Computed values

rhombohedral TaVTe$_2$ (R$\bar{3}$m, no. 166) by LDA -> mean atomic volume 19 Å³ per atom
orthorhombic CsO (Immm, no. 71), uniaxial ε_[001] = +3%, ε$_⊥$ = 0 by PBEsol -> m$_e$* 0.59 mₑ
orthorhombic Cs$_7$CrAs$_4$ (Pmn2$_1$, no. 31) by PBE -> maximum spin magnetic moment on a single atom 0.000 μ_B
KCoVF6 (C2/c) by r2SCAN -> net spin moment 0.0 μ_B/atom
orthorhombic BaCuO$_2$ (Cmcm, no. 63) by PBEsol -> mean atomic volume 16 Å³ per atom
Bi2FeAlO6 (R-3), +2% biaxial strain in the (0001) plane by HSE06 -> maximum spin magnetic moment on a single atom 4.217 μ_B
trigonal CdSiBi$_2$ (P3m1, no. 156) by MACE-MPA-0 (machine-learned potential) -> Voigt–Reuss–Hill shear modulus 2.11 GPa, Young's modulus (Voigt–Reuss–Hill average) 6.18 GPa, c$_{11}$ 29.86 GPa, c$_{12}$ 28.31 GPa, c$_{13}$ 27.72 GPa, c$_{33}$ 44.73 GPa
SnZrO3 (Pm-3m) by PBEsol -> bulk modulus B 170 GPa